{"compound": "TiSi2 (titanium disilicide)", "space_group": "Cmcm, #63", "system": "beryllium interstitial (Be_i)", "method": "r²SCAN", "remark": "not checked against measurements", "dissolution energy of Be, referenced to bulk Be [eV]": 1.67}
{"compound": "HfF4 in the amorphous phase", "system": "ligand transfer F* + SiCl(CH3)3 → Cl* + SiF(CH3)3, which hands Cl to a top Hf atom (originally bonded to 6 F), 1.39 nm² supercell", "method": "transition-state theory on HSE06-D3(BJ)//r²SCAN+rVV10", "remark": "r2SCAN+rVV10 missed its lab check on barriers; one site of one small amorphous model", "log10 of the surface reaction rate constant in s⁻¹ at 150 °C, from the adsorbed state": 5.0, "log10 of the surface reaction rate constant in s⁻¹ at 250 °C, from the adsorbed state": 6.5, "log10 of the surface reaction rate constant in s⁻¹ at 350 °C, from the adsorbed state": 7.5}
{"compound": "Te at the Σ3 (111)[1-10] symmetric tilt grain boundary in fcc Cu", "system": "one solute atom per 0.66 nm²", "method": "RPBE", "remark": "the same calculation in r2SCAN missed its lab check", "lowest segregation energy, referenced to a substitutional site in bulk Cu (negative values favour segregation) [eV]": 0.01}
{"compound": "CoSi2", "space_group": "Fm-3m", "system": "Os on Co's site", "method": "r²SCAN", "Bader charge on Os [e]": -2.29, "atomic magnetic moment of osmium [μB]": 0, "defect relaxation volume [Å3]": 8.4, "closest Os-Si contact [Å]": 2.42}
{"compound": "orthorhombic Hf0.5Zr0.5O2 capacitor with W(001) electrodes and 6.0 excess oxygen atoms per nm²", "system": "W atom (bonded to 1 N at 1.90 Å, 1 O at 1.94 Å and 5 W at 2.61 to 3.27 Å; bonded to the added N; in the electrode's outer plane that the polarization points towards) at interstitial N (in the electrode's outer plane that the polarization points towards) in a stack", "method": "PBEsol ΔSCF on r²SCAN geometries", "remark": "atoms' shifts narrowly missed their lab check; one small model of the interface; the stack has a lower, rebuilt form; atoms move off their sites", "Fermi-level-referenced W 4f7/2 binding energy (calibrated with one measured line) [eV]": 31.49, "W 4f XPS chemical shift from the mean line of the electrode interior in the defect-free stack [eV]": 0.44, "W 4f initial-state shift with respect to the average binding energy in the electrode interior of the defect-free stack [eV]": 0.55, "screening contribution to the W 4f binding-energy shift, referenced to the average inside the electrode of the defect-free stack [eV]": -0.11}
{"compound": "quartz-type germanium oxide", "system": "aluminum-on-germanium substitution (AlGe), charge 0, spin 1/2, about C1 symmetry, nucleus: Al with 4 O at 1.70 to 1.87 Å, part of the defect, 1.87 Å from the atom with the most spin", "method": "HSE", "remark": "HSE06, which gave the structure, may spread the hole too far; the isotropic part lacks core polarization", "aluminum-27 A-tensor principal value closest to zero [MHz]": -22.1, "intermediate-magnitude principal value of the ²⁷Al hyperfine tensor [MHz]": -24.6, "largest-magnitude principal value of the ²⁷Al hyperfine tensor [MHz]": -25.1}
{"compound": "reaction AlH3(N(CH3)3)* → AlH3* + N(CH3)3* on Mo(110) precovered with 2.3 acac per nm²", "system": "1.75 nm² cell, acac: acetylacetonate", "method": "RPBE//rev-vdW-DF2", "remark": "the layer has a lower arrangement that the search missed; only an estimate, as no saddle converged", "Ea,app (from the gas-phase reactant) [eV]": -0.57}
{"compound": "cubic Y2O3", "space_group": "Ia-3", "system": "vacancy of Y, on the Y site with 6 O neighbours at a mean 2.28 Å, net spin 0 μB at charge -1 and 1 μB at charge -2, in a metastable form at charge -2", "method": "HISS", "remark": "one charge is never the lowest (negative U); a lower electronic state was found; from an extrapolated curve; such values missed their lab check", "structural relaxation energy of the q = -2 state from the atomic positions of the q = -1 state [eV]": 5.10}
{"compound": "intermediate in the aqueous cleavage of the Si-N bond of Si(OSi(OH)3)(OH)2-NHSiH3 (a cluster model of nitride with silica on it) by H3PO4 with H3O⁺", "system": "3 further explicit waters, etchant at 1 mol/L, its parts already together, associative path; at this point: adduct", "method": "ωB97M-V/SMD//B3LYP-D4", "Si-N Wiberg bond order (bond to the leaving group)": 0.41, "IAO-derived charge of the silicon center [e]": 1.86, "IAO charge q(N) of the leaving atom [e]": -0.93}
{"compound": "monoclinic zirconium oxide", "space_group": "P21/c, #14", "system": "niobium–vacancy complex (NbZr–VO), charge +2, spin 1/2, on the O site with 3 Zr at a mean 2.09 Å, about C1 symmetry, nucleus: Zr with 6 O at 2.04 to 2.24 Å, 3.57 Å from the atom with the most spin", "method": "HSE", "remark": "hardly checked against measurements for such a metal; the isotropic part is numerically unsure by about 3 MHz; the isotropic part lacks core polarization", "⁹¹Zr Fermi contact term A_iso [MHz]": 7.11}
{"compound": "atomic N on the (101) surface of α-cristobalite SiO2 covered with 4.9 NH2 per nm²", "system": "coverage 0.61 per nm², reacted: N2H2 (with NH2 from the surface, on Si)", "method": "ωB97M-V//r²SCAN+rVV10", "remark": "not checked against measurements; the surface is metastable, as it has a lower form; other products may be lower", "reactive adsorption energy E_ads vs. gas-phase adsorbate (more negative = stronger binding) [eV]": -2.33}
{"compound": "AlN (aluminum nitride)", "system": "carbon–carbon complex (CN–CN), charge -1, spin 1/2, about Cs symmetry, nucleus: C with 4 Al at 1.91 to 1.97 Å, part of the defect and with the most spin", "method": "HSE", "¹³C hyperfine A-tensor eigenvalue closest to zero [MHz]": 0.05, "middle principal component of the carbon-13 HFC tensor (ordered by magnitude) [MHz]": 0.68, "largest-magnitude principal value of the ¹³C hyperfine tensor [MHz]": 110, "core polarisation term of the ¹³C isotropic HFCC [MHz]": -41.5}